First-principles data

| formula | symmetry | theory | C44 [GPa] | Poisson's ratio from the Hill-averaged bulk and shear moduli | polycrystalline P-wave velocity [km s⁻¹] | isotropic aggregate VS [km s⁻¹] | θD^el [K] |
|---|---|---|---|---|---|---|---|
| SrWF6 | P312 | BEEF-vdW | 25.18 | 0.334 | 3.092 | 1.546 | 197.6 |